Simulation summary

Crystal  Symmetry  Case  Theory  Remark  E_surf with the bulk solid and H2 molecules as reference states [J/m^2]
Ge5Si  P2_1/m  (0 1 0) facet, 8.0-Å-thick slab passivated with hydrogen  PET-MAD-S 1.6 (machine-learned potential)  -  0.393
SnGe3  Cmcm  (001) surface, 8.3 Å film, hydrogen-capped  PBEsol  -  0.353
GeSi5  P2_1/m  (0 1 0) facet, 7.7-Å-thick slab passivated with hydrogen  LDA  doubtful: it includes the strain energy of another functional's geometry  0.123
diamond cubic Si  -  (3 1 1) facet, 16.4-Å-thick slab passivated with hydrogen  LDA  doubtful: it includes the strain energy of another functional's geometry  0.269
Ge5Sn  P2_1/m  (0 1 0) facet, 8.2-Å-thick slab passivated with hydrogen  rev-vdW-DF2  -  0.488
SiSn  Fmmm  (0 0 1) facet, 16.4-Å-thick slab passivated with hydrogen  rev-vdW-DF2  doubtful: it includes the strain energy of another functional's geometry  0.882
Ge  P4_2/mnm  (0 0 1) facet, 10.0-Å-thick slab passivated with hydrogen  r2SCAN  -  0.147
Ge2Sn  Imma  (1 0 0) facet, 8.4-Å-thick slab passivated with hydrogen  r2SCAN  -  0.305
Ge2Si3  C2/c  (1 0 0) facet, 8.7-Å-thick slab passivated with hydrogen  PBEsol  -  0.352
Ge2Si  P2_1  (0 0 1) facet, 11.7-Å-thick slab passivated with hydrogen  TPSS  doubtful: it includes the strain energy of another functional's geometry  0.462
GeSi  Pnnm  (0 1 0) facet, 11.8-Å-thick slab passivated with hydrogen  PBEsol  -  0.255
Ge2SiSn  Imm2  (1 1 0) facet, 11.8-Å-thick slab passivated with hydrogen  PBEsol  -  0.307
Ge2SiSn3  I-4m2  (1 0 0) facet, 4.3-Å-thick slab passivated with hydrogen  LDA  doubtful: it includes the strain energy of another functional's geometry  0.204
GeSiSn2  P2_1/m  (0 1 0) facet, 8.6-Å-thick slab passivated with hydrogen  LAK  doubtful: it includes the strain energy of another functional's geometry  0.282
Ge3Si  I-42d  (1 1 0) facet, 11.9-Å-thick slab passivated with hydrogen  r2SCAN  -  0.300
Ge4Si  C2/m  (100) surface, 11.5 Å film, hydrogen-capped  PBEsol  -  0.469